First-principles data

initially bare cubic TaN(100), then modified (N replaced by 3 Cl: 1.3 per nm²), recoil ejection of Cl from the surface, outermost Cl coordinated to 1 Ta of the surface, one run after a 4.697 eV kick straight out along the normal, lateral cell area 0.77 nm², 0 K by r²SCAN molecular dynamics (remark: the fragment may still share charge with the slab where its flight was stopped) → rise of the Cl (at 10.39 fs) 0.51 Å, rise of the Cl (at 23.03 fs) 1.04 Å, rise of the Cl (at 38.27 fs) 1.57 Å, rise of the Cl (at 55.11 fs) 2.07 Å, rise of the Cl (at 71.95 fs) 2.51 Å
HCl-modified H-Si(110) (originally one H on each top Si, 2.4 HCl/nm² added), recoil ejection of Cl from the surface, 9.322 eV Cl recoil perpendicular to and away from the surface, site 1.01 Å below the outermost atom, 1 Cl–Si surface bond, cell area 1.25 nm², 0 K, one run by r²SCAN molecular dynamics → rise of the Cl (at 61.87 fs) 3.57 Å, rise of the Cl (at 74.31 fs) 4.04 Å, rise of the Cl (at 89.17 fs) 4.53 Å, rise of the Cl (at 106.77 fs) 5.03 Å, rise of the Cl (at 126.57 fs) 5.55 Å